Simulation summary

[HSE06] bixbyite In2O3 (Ia-3), N on O's site next to Si on In's site, charge +3, spin 1/2, on the In site with 6 O at a mean 2.19 Å, about C1 symmetry: net spin on all the In atoms = 0.02 electrons, net spin on all the N atoms = 0.72 electrons, net spin on all the O atoms = 0.27 electrons, net spin on all the Si atoms = 0.00 electrons